DFT results

transition-state theory on CCSD(T)//PBE0-D3(BJ) with Lindemann falloff gives the gas-phase reaction Al(CH2CHCH2)(N(CH3)2)2 → Al(CH2CHCH)(N(CH3)2) + HN(CH3)2 (remark: the same calculation in ωB97M-V missed its lab check on main-group rates; the saddle lies below the separated products) a log10(k_uni/s⁻¹) at 300 °C, 100 Pa N₂ buffer gas of -1.9.
B3LYP-D4/C-PCM predicts that Si–O bond cleavage in Si(OH)₃-OSiH₃ (SiO₂ cluster model) by OH⁻ and N(CH₃)₄⁺ in aqueous solution (3 additional explicit water molecules, 1 M preassociated etchant, associative pathway) (remark: this method missed its lab check) has a ΔG at 25 °C from the lower to the upper of the two points defining the ωB97M-V barrier of 69.9 kJ mol⁻¹.